A defect pair of Cu on the Zn site and a vacancy on the Zn sublattice in wurtzite ZnO [P6_3mc] (charge -2, spin 1/2, about Cs symmetry, nucleus: Zn with 4 O at 1.95 to 1.98 Å, 3.23 Å from the atom with the most spin, mean of 2 alike) was studied in PBEsol on HSE06 geometries, where its quadrupole coupling constant of ⁶⁷Zn equals 4.03 MHz and its spin density integrated over the atom's Voronoi cell equals 0.000 electrons.